Simulation summary

## NbVW14 (Cmmm)
r2SCAN meta-GGA results
unscreened intraband plasma energy: 6.79 eV
smallest principal value of unscreened ħω_p: 6.71 eV
lowest bulk plasmon energy: 15.82 eV
−ε′/ε″ (633 nm): 0.01
solar absorptance of an opaque sample: 38 %
T_vis of a 10 nm film: 19 %

## ScZr4Zn (P4/mmm)
r2SCAN meta-GGA results
unscreened intraband plasma energy: 3.32 eV
smallest principal value of unscreened ħω_p: 2.54 eV
lowest bulk plasmon energy: 15.38 eV
−ε′/ε″ (633 nm): 0.06
solar absorptance of an opaque sample: 41 %
T_vis of a 10 nm film: 24 %

## La2PdAu3Ge4 (P-4m2)
r2SCAN meta-GGA results
unscreened intraband plasma energy: 4.26 eV
smallest principal value of unscreened ħω_p: 3.32 eV
lowest bulk plasmon energy: 13.01 eV
−ε′/ε″ (633 nm): 0.00
solar absorptance of an opaque sample: 42 %
T_vis of a 10 nm film: 26 %

## CaFeSn3 (I4mm)
r2SCAN meta-GGA results
unscreened intraband plasma energy: 3.57 eV
smallest principal value of unscreened ħω_p: 3.37 eV
lowest bulk plasmon energy: 13.37 eV
solar absorptance of an opaque sample: 41 %
T_vis of a 10 nm film: 21 %
hyperbolic bandwidth: 0.00 eV

## SrGa (Pnma)
r2SCAN meta-GGA results
unscreened intraband plasma energy: 2.85 eV
smallest principal value of unscreened ħω_p: 2.31 eV
lowest bulk plasmon energy: 10.60 eV
−ε′/ε″ (633 nm): 0.01
solar absorptance of an opaque sample: 52 %
T_vis of a 10 nm film: 35 %

## Ac4AuS7 (C2/m)
r2SCAN+rVV10 results
unscreened intraband plasma energy: 2.15 eV
smallest principal value of unscreened ħω_p: 0.03 eV
lowest bulk plasmon energy: 1.40 eV
interband transition threshold: 2.24 eV
width of the transparent window on the high-energy side of the plasmon: 0.84 eV
solar absorptance of an opaque sample: 74 %

## TaPt3 (P21/m)
r2SCAN meta-GGA results
unscreened intraband plasma energy: 2.68 eV
smallest principal value of unscreened ħω_p: 2.05 eV
solar absorptance of an opaque sample: 45 %
T_vis of a 10 nm film: 18 %
hyperbolic bandwidth: 0.00 eV
mean interband ε″ (800–2500 nm): 35

## SrIrSn2 (Cmcm)
r2SCAN meta-GGA results
unscreened intraband plasma energy: 4.11 eV
smallest principal value of unscreened ħω_p: 3.27 eV
lowest bulk plasmon energy: 13.28 eV
solar absorptance of an opaque sample: 49 %
T_vis of a 10 nm film: 34 %
hyperbolic bandwidth: 0.00 eV

## TaV3Ga2C2 (P3m1)
r2SCAN meta-GGA results
unscreened intraband plasma energy: 3.86 eV
smallest principal value of unscreened ħω_p: 2.45 eV
lowest bulk plasmon energy: 20.54 eV
solar absorptance of an opaque sample: 47 %
T_vis of a 10 nm film: 22 %
hyperbolic bandwidth: 0.00 eV

## Y3RhGa3Sn2 (P-62m)
r2SCAN meta-GGA results
unscreened intraband plasma energy: 3.08 eV
smallest principal value of unscreened ħω_p: 3.00 eV
lowest bulk plasmon energy: 14.24 eV
solar absorptance of an opaque sample: 48 %
T_vis of a 10 nm film: 17 %
hyperbolic bandwidth: 0.00 eV

## Zr8Ga2C3N3 (P-3m1)
r2SCAN meta-GGA results
unscreened intraband plasma energy: 2.77 eV
smallest principal value of unscreened ħω_p: 1.87 eV
lowest bulk plasmon energy: 15.68 eV
−ε′/ε″ (633 nm): 0.09
solar absorptance of an opaque sample: 43 %
T_vis of a 10 nm film: 24 %

## Ba2InSn6 (P-3m1)
r2SCAN meta-GGA results
unscreened intraband plasma energy: 4.48 eV
smallest principal value of unscreened ħω_p: 2.65 eV
lowest bulk plasmon energy: 11.33 eV
−ε′/ε″ (633 nm): 0.17
solar absorptance of an opaque sample: 36 %
T_vis of a 10 nm film: 22 %

## Hf2NiSi2 (P4/mbm)
r2SCAN meta-GGA results
unscreened intraband plasma energy: 2.82 eV
smallest principal value of unscreened ħω_p: 2.76 eV
lowest bulk plasmon energy: 19.18 eV
solar absorptance of an opaque sample: 47 %
T_vis of a 10 nm film: 24 %
hyperbolic bandwidth: 0.00 eV

## MgIr8 (I4/mmm)
r2SCAN meta-GGA results
unscreened intraband plasma energy: 3.97 eV
smallest principal value of unscreened ħω_p: 3.30 eV
−ε′/ε″ (633 nm): 0.46
solar absorptance of an opaque sample: 26 %
T_vis of a 10 nm film: 11 %
hyperbolic bandwidth: 0.00 eV

## Ca2Au3Sn (Pmm2)
r2SCAN meta-GGA results
unscreened intraband plasma energy: 4.96 eV
smallest principal value of unscreened ħω_p: 4.65 eV
lowest bulk plasmon energy: 10.81 eV
solar absorptance of an opaque sample: 38 %
T_vis of a 10 nm film: 33 %
hyperbolic bandwidth: 0.00 eV

## Cu2AsTe4 (P-42m)
r2SCAN+rVV10 results
unscreened intraband plasma energy: 2.88 eV
smallest principal value of unscreened ħω_p: 2.59 eV
lowest bulk plasmon energy: 16.12 eV
solar absorptance of an opaque sample: 55 %
T_vis of a 10 nm film: 44 %
hyperbolic bandwidth: 0.00 eV